First-principles data

gaseous AlI, name: aluminium monoiodide by ωB97M-V without VV10//ωB97X-D3(BJ) => dipole moment 1.98 D
gaseous AlFCl2 by PBE0-D3(BJ) => dipole moment 0.49 D, HOMO energy -9.66 eV, theoretical HOMO-LUMO gap 8.11 eV, zero-point energy 15.2 kJ/mol, standard entropy at 298 K 311 J/(mol K), harmonic wavenumber of the strongest infrared band 636 cm-1
pair of neutral Y and Rh atoms in vacuum, positive sign corresponds to δ+ on Rh, lowest electronic state obtained by scalar-relativistic r2SCAN => dipole moment (0.7 Å apart) -4.40 D, dipole moment (0.8 Å apart) -2.70 D, dipole moment (0.9 Å apart) -2.80 D, dipole moment (1 Å apart) -3.32 D, dipole moment (1.1 Å apart) -3.68 D, dipole moment (1.2 Å apart) -3.77 D
gaseous SiH4, from the crystal with space group P212121, 4 formula units per primitive cell, hypothetical packing copied from the Ge analogue by rev-vdW-DF2 => dipole moment 0.00 D, lowest harmonic wavenumber 886 cm-1
gaseous MoO(CH3O)F3 by ωB97X-D3(BJ) => dipole moment 3.78 D
gaseous Mg(iPr)Cl by PBE0-D3(BJ) => dipole moment 2.37 D, HOMO energy -6.63 eV, theoretical HOMO-LUMO gap 5.47 eV, zero-point energy 245.0 kJ/mol, standard entropy at 298 K 359 J/(mol K), harmonic wavenumber of the strongest infrared band 2991 cm-1
gaseous BMe2(OAc) by PBE0-D3(BJ) => dipole moment 2.81 D, HOMO energy -8.40 eV, theoretical HOMO-LUMO gap 7.86 eV, zero-point energy 342.0 kJ/mol, standard entropy at 298 K 373 J/(mol K), harmonic wavenumber of the strongest infrared band 1607 cm-1
pair of neutral Ne and Fe atoms in vacuum, positive sign corresponds to δ+ on Fe, lowest electronic state obtained by scalar-relativistic r2SCAN => dipole moment (0.15 Å apart) -0.12 D, dipole moment (0.2 Å apart) 0.38 D, dipole moment (0.25 Å apart) 0.58 D, dipole moment (0.3 Å apart) 3.34 D, dipole moment (0.35 Å apart) 1.27 D, dipole moment (0.4 Å apart) 1.15 D
gaseous W(CO)5(NCMe), NCMe: acetonitrile by PBE0-D3(BJ) => dipole moment 8.28 D, HOMO energy -6.14 eV, theoretical HOMO-LUMO gap 4.55 eV, zero-point energy 233.6 kJ/mol, standard entropy at 298 K 531 J/(mol K), harmonic wavenumber of the strongest infrared band 2056 cm-1
gaseous RhOBr, name: bromooxorhodium by ωB97M-V without VV10//ωB97X-D3(BJ) => dipole moment 2.62 D
gaseous P(tBu)3 by PBE0-D3(BJ) => dipole moment 1.17 D, HOMO energy -5.85 eV, theoretical HOMO-LUMO gap 5.64 eV, zero-point energy 969.5 kJ/mol, standard entropy at 298 K 523 J/(mol K), harmonic wavenumber of the strongest infrared band 3039 cm-1
gaseous Li(mmp), mmp: 1-methoxy-2-methyl-2-propoxo by PBE0-D3(BJ) => dipole moment 5.58 D, HOMO energy -5.46 eV, theoretical HOMO-LUMO gap 4.80 eV, zero-point energy 417.9 kJ/mol, standard entropy at 298 K 392 J/(mol K), harmonic wavenumber of the strongest infrared band 1151 cm-1